First-principles data

- ScRu2Bi in Fm-3m, (110) surface, 9.1 Å film: LDA calculated band gap 0.00 eV
- Ta4NbW in P4/mmm, (110) surface, 4.6 Å film: r²SCAN calculated band gap 0.00 eV
- orthorhombic Ni4Fe3 in Immm, (0 1 0) face, 8.8 Å slab: PBEsol calculated band gap 0.00 eV
- GdCu2In in Fm-3m, (110) surface, 4.6 Å film: HSE06 calculated band gap 0.00 eV
- tetragonal Zn2Cu2Ca in I4/mmm: HSE06 calculated band gap 0.00 eV
- tetragonal Zn2CdSeTe2 in I-4m2, (1 0 0) face, 8.6 Å slab: r²SCAN calculated band gap 1.76 eV
- tetragonal TiZrSi2O8 in I-4m2: HSE06 calculated band gap 4.27 eV
- monoclinic Sn3Pd2Sr3 in C2/m, (0 1 0) face, 9.3 Å slab: HSE06 calculated band gap 0.00 eV
- rhombohedral BeCs4P2 in R-3m, (11-20) face, 12.0 Å slab: HSE06 calculated band gap 1.02 eV
- monoclinic Nb2Te3 in P2_1/m, (0 1 0) face, 8.9 Å slab: r²SCAN calculated band gap 0.00 eV
- monoclinic In3Pt4Sc in C2/m: r²SCAN calculated band gap 0.00 eV
- orthorhombic AlRu3Sc2 in Cmmm, (1 0 0) face, 10.8 Å slab: LDA calculated band gap 0.00 eV